We ran r2SCAN+U on triclinic Sr₂CoGaO₅ (space group No. 1) and found that its largest atomic moment is 2.82 μB.

We ran DD-r2SCANH with spin-orbit coupling on KSnP (space group P63mc) and found that its excess of the least direct gap over the band gap by DD-r2SCANH is 0.19 eV.

We ran DFT (PBE) on hexagonal ZrW₃C₄ (space group No. 194) and found that its calculated band gap is 0.0 eV.

When Be3H4ClF (space group P1) is calculated with DD-r2SCANH, the excess of the least direct gap over the band gap by DD-r2SCANH is 0.31 eV.

When CsSbTeO6 (space group P312) is calculated with r2SCAN meta-GGA, the bulk modulus is 56 GPa.

We ran a learned potential on orthorhombic Sc₃AlO₆ (space group No. 33) and found that its height above the crystal of the lowest other structure that a search finds, as a learned potential, and not DFT, relaxes both is -45 meV per atom.

When tetragonal MnRu₂O₄ (space group No. 109) is calculated with r2SCAN+U, the volume is 11 Å³/atom.

We ran DFT (PBEsol) on rhombohedral ThTi₂H₆ (space group No. 166) and found that its volume is 9 Å³/atom.

When orthorhombic OsIrB₂ (space group No. 44) is calculated with r2SCAN meta-GGA, the volume is 10 Å³/atom.

When CaCoSi (space group P4/nmm) is calculated with r2SCAN meta-GGA, the shear modulus is 46 GPa and the Young's modulus is 111 GPa.

When cubic La₃BiSe₃ (space group No. 221) is calculated with r2SCAN+rVV10, the formation energy is -1.8 eV/atom.

When orthorhombic Sr₂CaWO₆ (space group No. 44) is calculated with r2SCAN meta-GGA, the net magnetic moment is 0.0 μB/atom.

When orthorhombic LiCuGe (space group No. 38) is calculated with r2SCAN meta-GGA, the volume is 14 Å³/atom.

When LuAsO4 (space group I41/a) is calculated with G₀W₀@r2SCAN (with r2SCAN's spin-orbit coupling added), the calculated least direct gap by G0W0 with spin-orbit coupling is 6.73 eV and the calculated excess of the least direct gap over the band gap by G0W0 with spin-orbit coupling is 0.00 eV.

When Na2PtO2 (space group Immm) is calculated with DFT (PBE), the formation energy is -1.0 eV/atom.

When rhombohedral Ba₂CrRuO₆ (space group No. 160) is calculated with r2SCAN meta-GGA, the volume is 13 Å³/atom.